We ran PBEsol on hexagonal PtCu [P-6m2, no. 187] and found that its formation energy from the elements is -0.13 eV per atom.